Simulation summary

## ordered Hf0.5Zr0.5Zn3 [P-6m2]
r²SCAN results
main component Vzz of the EFG tensor at Hf: 10.5 ×10²¹ V/m²
asymmetry parameter η of the Hf EFG tensor: 0.00
modulus of the hafnium nuclear quadrupole coupling e²Qq/h: 856 MHz
highest Hf NQR frequency: 183 MHz
main component Vzz of the EFG tensor at Zr: 4.87 ×10²¹ V/m²
asymmetry parameter η of the Zr EFG tensor: 0.00